the gas-phase dissociative ionization e⁻ + ReO(NH2) → Re(NH2)⁺ + O + 2 e⁻ was studied in PBE0-D3(BJ)//ωB97X-D3(BJ) (remark: not checked against measurements), where its minimum energy thermochemically required for the reaction at 0 K equals 13.71 eV. Within harmonic transition-state theory on r2SCAN+rVV10//rev-vdW-DF2, *HCO → *CH + *O on Al3Ta(110) (Al-terminated) (remark: the same calculation in rev-vdW-DF2 missed its lab check on barriers) is found to have a log10 k_fwd (s⁻¹) at 200 °C of 12.2, a log10 k_fwd (s⁻¹) at 300 °C of 12.4, a log10 k_fwd (s⁻¹) at 400 °C of 12.5 and a log10(k_rev/s⁻¹) at 300 °C, per site at unit coverages of -3.0. Within DD-r2SCAN, the point defect Si_{In} in InP (energetically preferred configuration in each charge state) is found to have a triply degenerate eigenvalue of the elastic dipole tensor (q = +1, EF = Ev, > 0 for dilatation of the crystal) of -6.9 eV. An O atom (bonded to 3 In; 2.83 Å from the defect) at an O vacancy (charge 0; the missing O was bonded to 3 In and 1 Zn; nearest metals In at 1.8 Å, Zn at 2.4 Å, In at 2.6 Å, In at 2.7 Å and In at 3.0 Å) in a-In-Zn-O (cation ratio In:Zn = 5:1) was studied in LAK on r2SCAN geometries (remark: such values missed their lab check; a learned potential made the glass; it may ionize in a larger cell), where its ¹⁷O quadrupolar coupling constant C_Q equals 4.50 MHz. Within r2SCAN + Boltzmann transport with a constant mean free path, SrHg2 (No. 74) (r2SCAN-relaxed structure, a < b < c) (remark: this method missed its lab check; a component's sign depends on the scattering that is assumed) is found to have a low-field Hall coefficient R0 for H ∥ a at T = 295 K of -0.245 ×10⁻¹⁰ m³/C, an ordinary low-field Hall coefficient RH for B ∥ b at 295 K (negative for electrons) of 8.86 ×10⁻¹⁰ m³/C, an ordinary Hall resistivity per unit field ρH/B at 295 K for weak B along c (negative for electron-like conduction) of -0.712 ×10⁻¹⁰ m³/C and an ordinary Hall effect (OHE) coefficient averaged over orientations at 295 K (weak field, negative for electrons) of 2.63 ×10⁻¹⁰ m³/C. SiH2Cl adsorbed on Si-terminated MnP-type RhSi(011) (axes b < a < c) was studied in rev-vdW-DF2 (remark: some starts fell apart, so it may be short-lived), where its minimum adsorbate–surface Si–Rh distance equals 2.31 angstrom, its minimum adsorbate–surface H–Rh distance equals 1.88 angstrom, its minimum adsorbate–surface Cl–Si distance equals 2.46 angstrom, its longest silicon-hydrogen bond length in the adsorbate equals 1.61 angstrom and its Si–Cl bond length in the adsorbate equals 2.23 angstrom. Within r2SCAN ΔSCF on r2SCAN+rVV10 geometries, a Cl atom (in Cl3Hf; bonded to Hf) of the adsorbed product of the step O-H* + HfCl4 → O-HfCl3* + HCl on hydroxylated monoclinic ZrO2(-111), with 4.5 bridging OH per nm² (coverage 0.75 per nm²) (remark: not checked against measurements; the product may have lower forms) is found to have a Cl 2p3/2 core-level shift with respect to Hf-bound Cl in gaseous HfCl4 of -2.95 eV, an initial-state contribution to the Cl 2p3/2 core-level shift relative to Cl bonded to Hf in gas-phase HfCl4 of -1.91 eV and a screening contribution to the Cl 2p3/2 binding energy shift with respect to Cl bound to Hf in gaseous HfCl4 of -1.04 eV. Within binary-encounter-Bethe (BEB) theory on Hartree-Fock orbitals with an ωB97M-V threshold, gaseous Co(O2CH)2 (name: bis(formato)cobalt) (remark: not checked against measurements; Hartree-Fock's electronic state may differ from DFT's) is found to have an electron-impact total ionization cross section (TICS) at 100 eV of 11.0 Å², an electron-impact total ionization cross section (TICS) at 200 eV of 9.92 Å², an electron-impact total ionization cross section (TICS) at 500 eV of 6.52 Å² and an electron-impact total ionization cross section (TICS) at 1000 eV of 4.15 Å². Within r2SCAN, B at the coincidence interface of Mo(110) with Ta-terminated WC-type TaN(0001) (one solute atom per 1.05 nm², matched at 15:14 surface cells, rotated by 0.4°, TaN strained by 1.4% and -0.7%) (remark: not checked against measurements; an idealized interface, with no sites tried inside the TaN; the host has moments that may be an artifact) is found to have a surface segregation energy of an interstitial solute from bulk Mo onto the TaN fracture surface (< 0 when bound) of -1.96 eV. Within a collision-limit estimate on CCSD(T)//PBE0-D3(BJ), the gas-phase reaction TeCl(NH2) → TeCl + NH2 (remark: not checked against measurements; spin-orbit coupling is treated only roughly) is found to have a log10 of an upper bound on the high-pressure rate constant in s⁻¹ at 200 °C of -8.1, a log10 of an upper bound on the high-pressure rate constant in s⁻¹ at 300 °C of -3.7 and a log10 of an upper bound on the high-pressure rate constant in s⁻¹ at 400 °C of -0.6. An In atom (bonded to 6 O; 3.95 Å from the defect) at an O vacancy holding one H (charge -1; as H on metal; the missing O was bonded to 2 Ga and 1 Zn; nearest metals Zn at 1.6 Å, Ga at 1.8 Å, Ga at 1.9 Å, Zn at 3.2 Å and In at 3.3 Å) in InGaZnO4 with an amorphous structure was studied in HSE06 on r2SCAN geometries (remark: such values missed their lab check, which had only other elements; a learned potential made the glass; it may ionize in a larger cell; metals trap two of the electrons, and in HSE06 such forms are almost never as stable as charge +1), where its ¹¹⁵In NQCC (C_Q) equals -227 MHz. Within B2GP-PLYP-D3(BJ)//ωB97X-D3(BJ), the gas-phase ion-pair formation e⁻ + InCl(NH2)2 → In(NH2)2⁺ + Cl⁻ + e⁻ (remark: not checked against measurements) is found to have a minimum energy thermochemically required for the reaction at 0 K of 7.15 eV. Within optB88-vdW//rev-vdW-DF2, CH2OH on the mixed aluminum/scandium-terminated Al3Sc (111) surface (remark: the same calculation in rev-vdW-DF2 missed its lab check) is found to have a formation energy E_f with respect to gaseous CH4, H2O and H2 of 0.79 eV. Within RPBE//rev-vdW-DF2, the reaction cyclo[C(CH3)CH2CH2CHCH]* → MeCpH* + H* on Ru(0001) (MeCpH: 1-methylcyclopentadiene) (remark: not checked against measurements) is found to have a reaction energy with each species adsorbed separately of -0.38 eV. Within r2SCAN on PBEsol geometries, anti-site disordering in Al3Nb (No. 139) (D0₂₂ structure, long-range order parameter S = 0.75, with 1 for perfect order and 0 for a random alloy) is found to have a density of states at the Fermi level of 0.34 states/(eV atom) and a total energy per atom referenced to the perfect lattice of 0.177 eV atom⁻¹. An O atom (of a hydroxyl; neighbours In at 2.10 Å (which has 4 O), In at 2.21 Å (6 O); H at 0.983 Å; 0.98 Å from the defect) at interstitial H (charge -1; as a hydroxyl; nearest metals In at 2.6 Å, In at 2.8 Å, In at 2.8 Å, In at 2.9 Å and Ga at 3.0 Å) in amorphous In-Ga oxide (In:Ga = 3:1) was studied in r2SCAN (remark: not checked against measurements; a learned potential made the glass; the structure isn't a minimum in HSE06; it may ionize in a larger cell; metals trap two of the electrons, and in HSE06 such forms are almost never as stable as charge +1; includes a lasting rearrangement of the glass; without the cell's charged background, about 0.2 eV higher per unit of positive charge; with the core hole its sign may differ), where its initial-state oxygen 1s core-electron binding energy minus its mean value in the film without defects equals -0.01 eV and its O 1s binding energy shift without final-state effects, relative to the same atom in the absence of the defect equals -0.08 eV. Within DD-PBE0 on HSE06 geometries, the point defect Mn_{Si} in beta-Si3N4 (charge -1, spin 2, about Cs symmetry, nucleus: Si with 4 N at 1.69 to 1.74 Å, 3.04 Å from the atom with the most spin) is found to have a ∫(ρ↑ − ρ↓) dV over the atom's Voronoi cell of 0.013 electrons. Within ωB97M-V//ωB97X-D3(BJ), the gas-phase dissociative electron attachment e⁻ + FeO → Fe⁻ + O (remark: not checked against measurements; unsure, as CCSD(T) disagrees) is found to have a minimum energy thermochemically required for the reaction at 0 K of 3.70 eV. the aqueous-phase reaction in which H2O2 oxidizes the Si-H bond of a SiH2(GeH3)-H cluster used to model SiGe (3 additional explicit water molecules, 1 M etchant, stepwise oxidation) was studied in LC-ωPBE-D3(BJ)/SMD//B3LYP-D4 (remark: this method missed its lab check; in ωB97M-V/SMD it lies below a neighboring minimum, so is no barrier from that side), where its ΔG_TS1 vs. isolated reactants (Si–O bond making plus 2 H transfers, T = 25 °C) equals 102.7 kJ/mol. the gas-phase reaction [LuMe3]2 → 2 LuMe3 was studied in a collision-limit estimate on PBE0-D3(BJ) (remark: not checked against measurements), where its log10 of an upper bound on the high-pressure rate constant in s⁻¹ at 200 °C equals -5.2, its log10 of an upper bound on the high-pressure rate constant in s⁻¹ at 300 °C equals -1.0 and its log10 of an upper bound on the high-pressure rate constant in s⁻¹ at 400 °C equals 2.0. The point defect Co_{Al} in Mo3Al (No. 223) was studied in r2SCAN, where its relaxation volume in a 216-site supercell equals -2.1 Å³, its nearest defect atom–Mo distance equals 2.74 angstrom, its Bader charge on the Co point-defect atom equals -0.38 e and its on-site magnetic moment of the Co point defect, component along the net moment of the supercell equals 1.82 μ_B. Within HSE06 on r2SCAN geometries, a Zn atom (bonded to 4 O; 2.09 Å from the defect) at an O vacancy (charge 0; the missing O was bonded to 1 Ga and 3 Zn; nearest metals Zn at 2.1 Å, Zn at 2.1 Å, Zn at 2.5 Å, Ga at 2.6 Å and Ga at 3.1 Å) in amorphous In-Ga-Zn-O (In:Ga:Zn = 1:3:6) (remark: such values missed their lab check; a learned potential made the glass) is found to have a C_Q(⁶⁷Zn) of 41.3 MHz. Within r2SCAN + Landauer transport, Co substituting for Cu at the (211) twin boundary in θ-CuAl2 (1.36 solute atoms per nm²) (remark: this method missed its lab check on pure metals' clean boundaries; may include another fault beside the boundary; may not be converged) is found to have an added area-specific resistance vs. the undoped boundary of 0.041 fΩ m², a Sharvin-corrected specific resistance of 0.955 fΩ m², a mean probability of electron backscattering at the interface of 47.6 % and a Landauer conductance per unit cross-sectional area of 0.4986 ×10¹⁵ S/m². Within r2SCAN+rVV10, PhSH adsorbed on bare Co(0001) (coverage 1.19 per nm², intact) (remark: at best metastable, as a reacted form is lower in r2SCAN+rVV10) is found to have a shortest C-Co bond length between adsorbate and surface of 2.02 angstrom, a shortest S-Co bond length between adsorbate and surface of 2.23 angstrom, a largest-magnitude change in C-C bond length on adsorption (signed) of 0.048 angstrom, a largest change in sulfur-hydrogen bond length on adsorption of 0.042 angstrom and a largest change in carbon-hydrogen bond length on adsorption of 0.011 angstrom. the reaction W(OH)F4* → WOF4* + H* on W(110) was studied in rev-vdW-DF2 (remark: this method missed its lab check), where its reaction barrier measured from the adsorbed reactant equals 0.67 eV. Within r2SCAN + spin-orbit coupling, NbAu2 (P6/mmm) (remark: not checked against measurements; the phonons aren't converged; the lattice has imaginary phonons at 295 K in one or more functionals) is found to have a ρλ along the a axis at constant λ of 32.2 ×10⁻¹⁶ Ω m², a ρ₀λ product along c (constant mean free path approximation) of 9.22 ×10⁻¹⁶ Ω m² and a direction-averaged ρ₀λ product (constant mean free path approximation) of 17.6 ×10⁻¹⁶ Ω m². substitutional Gd on the Hf site with a paired O vacancy at the 180° domain boundary on the (010) plane in polar Pca2₁ HfO2 (tetragonal mode preserved across the wall, polar layers in registry, charge state +1, defect pair at (0, 0, 0) and (0.25, -0.25, -0.25) in the nonpolar parent cell, 3-fold coordinated O site, one pair per 53 Å² of wall, wall motion with O remaining inside its cation tetrahedron) was studied in LDA on r2SCAN+rVV10 geometries (remark: not checked against measurements), where its DW migration barrier, defect-free, same wall area equals 0.191 eV. A C atom (in C5H13O2Si; bonded to 2 H, C and Si) of the adsorbed product of the step O-H* + Si(nPr)(OMe)3 → O-Si(nPr)(OMe)2* + MeOH on α-cristobalite SiO2(101) with 4.9 Q³ silanols/nm² (at a coverage of 0.61/nm²) was studied in PBEsol ΔSCF on r2SCAN+rVV10 geometries (remark: not checked against measurements; the product may have lower forms), where its core-level C 1s binding-energy shift (relative to C bonded to 2 H, C and Si in gaseous Si(nPr)(OMe)3) equals 0.39 eV. gaseous ZrH2Cl (name: chlorodihydridozirconium) was studied in PBE0-D3(BJ)//ωB97X-D3(BJ) (remark: not checked against measurements; a structure keeps a stray imaginary mode), where its vertical ionisation energy (VIE) equals 7.90 eV, its adiabatic ionisation potential (AIP) equals 7.48 eV and its EA (vertical) equals 0.94 eV. the elementary step CH3CCH* → CH2CCH* + H* on the Ru/Si-terminated (110) surface of RuSi in the CsCl structure type was studied in rev-vdW-DF2 (remark: this method missed its lab check), where its reaction barrier measured from the adsorbed reactant equals 0.69 eV and its TS energy vs. gas-phase reactant equals -1.09 eV. Within PBE0-D3(BJ), the gas-phase reaction Ni(C2Me2)(CO)3 → Ni(CO)3 + butyne (C2Me2: 2-butyne, butyne: 2-butyne) (remark: this method missed its lab check) is found to have an enthalpy of bond dissociation at 298 K of 56.7 kJ/mol and a ΔS_rxn at 298 K and 1 bar of 148 J/(mol K). Within r2SCAN, Sb replacing Si at the coherent interface between C54-TiSi2(001) and O-terminated α-quartz SiO2(0001) (substituting on the most open Si site, one solute atom per 0.59 nm², matched at 1:1 surface cells, rotated by 0.1°, SiO2 strained by -2.9% and -3.4%, with a the shortest axis and c the longest) (remark: not checked against measurements; an idealized interface, with no sites tried inside the SiO2) is found to have an energy change on moving the solute from a substitutional site in bulk TiSi2 to the segregation site of -1.07 eV.